TaV2Se6 (space group P-31m)
functional: r2SCAN+rVV10
D$_{calc}$: 6.48 g cm⁻³
formation energy with respect to competing phases: 6 meV per atom
cohesive energy (E$_{coh}$): 4.70 eV/atom
DOS at the Fermi level: 0.37 per eV per atom

tetragonal O$_{2}$TeTi$_{2}$ (space group I4/mmm, No. 139)
functional: r2SCAN+U
D$_{calc}$: 5.70 g cm⁻³
formation energy with respect to competing phases: 112 meV per atom